Calculated properties

| Crystal | Symmetry | Case | Theory | Remark | Result |
|---|---|---|---|---|---|
| triclinic Zr6CuO | No. 2 | (010) surface plane, top layer Cu, then Zr | r2SCAN meta-GGA | - | workfunction 4.01 eV |
| orthorhombic LiSCN | No. 62 | (011) surface plane, top layer S, then Li, from the bulk band edges | HSE06 hybrid DFT | - | IP 6.48 eV |
| trigonal Cu2ScInO4 | No. 164 | magnesium atom occupying a copper lattice site, growth conditions most conducive to defect formation | r2SCAN with HSE06 band edges | further charges may be stable | defect formation energy at the valence band maximum (q = +1) 0.95 eV; defect formation energy at the valence band maximum (q = 0) 2.99 eV |
| cubic SrMoO3 | Pm-3m | (310) surface, ending in Sr (out of SrMoO) over half a plane of O and SrMoO | r2SCAN meta-GGA | - | workfunction 2.28 eV |
| trigonal Mg4Sb2O9 | No. 165 | hydrogen interstitial | DD-RSH-CAM | further charges may be stable | (1+/1-) transition level above the valence band 5.76 eV; (1+/1-) transition level below the conduction band 0.90 eV |
| monoclinic Na3Tm2InSe6 | No. 12 | manganese atom occupying an indium lattice site | r2SCAN+rVV10 with HSE06 band edges | - | 0–0 transition energy for electron capture starting from charge state 0 1.31 eV; relaxation energy for electron capture in charge state 0 0.53 eV; mean phonon energy ħω for electron capture at q = 0 19 meV; lower limit of the Huang-Rhys parameter for electron capture at q = 0 28.2; classical ΔEb for nonradiative electron capture at charge 0 0.29 eV; emission maximum assuming radiative electron capture by a center of charge 0 0.79 eV |
| tetragonal zircon BiVO4 | I41/amd | Pm on Bi's site, in the growth that favours it most | r2SCAN with HSE06 band edges | - | defect formation energy at the valence band maximum (q = 0) 0.03 eV |
| orthorhombic LaFeSi2 | No. 63 | (010) surface plane, top layer La, then Si and, on the other side, top layer Si, then 2 Fe | r2SCAN meta-GGA | - | averaged surface energy E_surf 1.45 J/m2; average isotropic surface stress (positive = tensile) 0.2 N/m |
| orthorhombic Cu3NbSe2S2 | No. 35 | selenium vacancy defect | r2SCAN with HSE06 band edges | - | emission linewidth at 300 K for electron capture by the +1 charge state 0.30 eV |
| monoclinic NaPbB5O9 | No. 14 | bismuth atom occupying a lead lattice site, growth conditions most conducive to defect formation | r2SCAN with HSE06 band edges | further charges may be stable | defect formation energy at the valence band maximum (q = +1) -2.45 eV; defect formation energy at the valence band maximum (q = 0) 1.52 eV; defect formation energy at the valence band maximum (q = -1) 6.31 eV |
| tetragonal Ba4TiSb4 | No. 137 | barium vacancy defect | HSE06 hybrid DFT | further charges may be stable | (2+/1-) transition level above the valence band 0.15 eV; (2+/1-) transition level below the conduction band 0.94 eV; (1-/2-) double acceptor level above the valence band 0.36 eV; (1-/2-) double acceptor level below the conduction band 0.72 eV |
| orthorhombic BaRhIn2 | No. 63 | (010) surface plane, top layer Ba, then 2 In | r2SCAN meta-GGA | - | E_surf 0.67 J/m2 |
| monoclinic C8H7KO2Se | No. 14 | - | r2SCAN+rVV10 | - | exfoliation energy per unit area 12.3 meV/Å^2; per-atom exfoliation energy 10 meV per atom; monolayer E_vac − E_VBM 4.32 eV; monolayer electron affinity χ 1.27 eV |
| tetragonal Ca6MgAl | No. 139 | (103) surface plane, top layer Mg, then Ca | r2SCAN meta-GGA | - | workfunction 2.95 eV |
| monoclinic BiInTeS2 | No. 11 | sulfur vacancy defect, lattice site 2e (0.9, 0.25, 0.57), growth environment where the defect forms most readily | r2SCAN+rVV10 with HSE06 band edges | further charges may be stable | formation energy ΔEf with the Fermi level at the center of the bandgap 0.21 eV |
| witherite (BaCO3) | - | hydrogen interstitial, growth conditions most conducive to defect formation | r2SCAN with HSE06 band edges | - | formation energy ΔEf with the Fermi level at the center of the bandgap 1.99 eV |
| NiPdGe | P4/nmm | dilute P solute | r2SCAN meta-GGA | it replaces Ge | E_sol at the solubility limit 0.31 eV; misfit volume ΔV -2.3 Å³ per solute atom |
| CeHf3O8 | P-1 | Y on Ce's site | DD-RSH-CAM | - | (1+/0) donor level above the valence band 0.92 eV; (1+/0) donor level below the conduction band 5.01 eV; (0/1-) acceptor level above the valence band 1.61 eV; (0/1-) acceptor level below the conduction band 4.32 eV |
| CaSi2O5 | P-1 | Al on Si's site, site 1a at 0 0 0 | HSE06 hybrid DFT | further charges may be stable | (0/1-) acceptor level above the valence band 0.80 eV; (0/1-) acceptor level below the conduction band 6.13 eV |
| Ba2TmNbO6 | Fm-3m | (100) surface, ending in TmNbO4 over O, from the bulk band edges | HSE06 hybrid DFT | 4f levels left out | IP 6.35 eV |
| monoclinic CsAu2F7 | No. 15 | fluorine vacancy defect, 8f lattice site located at 0.13, 0.03, 0.05 | r2SCAN with HSE06 band edges | - | 0–0 transition energy for electron capture starting from charge state +1 2.30 eV; relaxation energy for electron capture in charge state +1 0.82 eV; mean phonon energy ħω for electron capture at q = +1 40 meV; classical ΔEb for nonradiative electron capture at charge +1 0.66 eV; emission maximum assuming radiative electron capture by a center of charge +1 1.48 eV; emission linewidth at 300 K for electron capture by the +1 charge state 0.53 eV |
| monoclinic Cs3Pr2PmS6 | No. 12 | terbium atom occupying a praseodymium lattice site | r2SCAN+rVV10 with HSE06 band edges | - | 0–0 transition energy for electron capture starting from charge state +1 2.81 eV; relaxation energy for electron capture in charge state +1 0.70 eV; mean phonon energy ħω for electron capture at q = +1 23 meV; lower limit of the Huang-Rhys parameter for electron capture at q = +1 30.5; classical ΔEb for nonradiative electron capture at charge +1 1.61 eV; emission maximum assuming radiative electron capture by a center of charge +1 2.12 eV |
| tetragonal Ba2ZnN2 | No. 139 | nitrogen vacancy defect | DD-RSH-CAM | further charges may be stable | (1+/0) donor level above the valence band 1.65 eV; (1+/0) donor level below the conduction band 0.01 eV |
| cubic Y3GaC | No. 221 | (210) surface plane, top layer YGa, then Y2C | r2SCAN meta-GGA | - | workfunction 3.01 eV |